First-principles data

diffusion of the Al vacancy along the metastable form of the coincidence interface of Al3Sc(111) with N-terminated wurtzite AlN(000-1), 4:13 coincidence cell, rotation angle 13.9°, AlN strained by 3.2% and 3.2% by DFT (PBEsol) (remark: the same calculation in r2SCAN missed its lab check; an idealized interface; the clean interface may be only metastable) => segregation energy from the same defect in bulk Al3Sc (negative if bound) -1.16 eV
the reaction Si2H6* → SiH3SiH2* + H* on Mo(110) precovered with 8.0 O per nm², 1.12 nm² cell by optB88-vdW//rev-vdW-DF2 (remark: the same calculation in rev-vdW-DF2 missed its lab check on clean surfaces' barriers; the layer rearranges into a higher form than its reference, and a lower one may exist; an adsorbate has partly split) => reverse activation barrier from the separately adsorbed products 0.34 eV
BaTiO3 perovskite, (001) film clamped to the lattice of SrRuO3, space group P4mm, pseudocubic axes a ≤ b, single domain at 0 K and fixed strain by DFT-LDA (remark: the same calculation in r2SCAN+rVV10 missed its lab check; the cell is polar, so this may be a frozen ferroelectric's response; r2SCAN+rVV10 missed a lab check of how strain shifts anatase's soft mode) => polarization induced by 1 MV/cm (normal to the film, in the softer sense) 2.30 μC/cm², energy density stored at 1 MV/cm (normal to the film, in the softer sense) 1.16 J/cm³
Mo2C in Pbcn, H_{i} diffusion by PBEsol on rescaled r²SCAN geometries (remark: not checked against measurements) => migration barrier for diffusion along [001] (without zero-point energy) 0.64 eV, migration barrier for diffusion along [001] (with zero-point energy from r2SCAN) 0.71 eV